At the r²SCAN level, a tetragonal Sn4AuNi(101) slab (space group P4/mmm) (3.7 Å thin film) shows a surface energy of 0.51 J/m2.

According to r²SCAN, the (110) surface of EuHg (space group Pm-3m) (13.4 Å film) has a surface energy of 0.67 J/m2.

At the r²SCAN level, the (010) surface of Cs2AgNbS4 (space group Fddd) (10.6 Å film) shows a surface energy of 0.24 J/m2.

According to DFT-LDA, a cubic CoRuY2(110) slab (space group Fm-3m) (14.1 Å thin film) (remark: doubtful: it includes the strain energy of another functional's geometry) has a surface energy of 1.74 J/m2.

According to HSE12, the (11-20) surface of HgSnBi2 (space group R-3m) (4.4 Å film) (remark: doubtful: it includes the strain energy of another functional's geometry) has a surface energy of 0.19 J/m2.

At the HSE level, an orthorhombic HgTlCl3(100) slab (space group Pnma) (9.1 Å thin film) (remark: doubtful: it includes the strain energy of another functional's geometry) shows a surface energy of 0.12 J/m2.

At the HISS level, the (110) surface of Ca5Ag (space group P4/mmm) (8.0 Å film) (remark: doubtful: it includes the strain energy of another functional's geometry) shows a surface energy of 0.48 J/m2.

According to vdW-DF-cx, a rhombohedral SnInCu(11-20) slab (space group R-3m) (4.5 Å thin film) (remark: doubtful: it includes the strain energy of another functional's geometry) has a surface energy of 0.85 J/m2.

At the r²SCAN level, a cubic AlIrMn2(110) slab (space group F-43m) (8.3 Å thin film) shows a surface energy of 1.83 J/m2.

According to PBEsol+D3(BJ), the (0001) surface of Sr3As2 (space group P-3m1) (20.2 Å film) (remark: doubtful: it includes the strain energy of another functional's geometry) has a surface energy of 0.67 J/m2.

At the r²SCAN level, an orthorhombic Ni4Nb(001) slab (space group Imma) (18.3 Å thin film) shows a surface energy of 2.46 J/m2.

At the HSEsol level, a tetragonal Pd3Sc2Y(110) slab (space group P4/mmm) (7.1 Å thin film) (remark: doubtful: it includes the strain energy of another functional's geometry) shows a surface energy of 1.26 J/m2.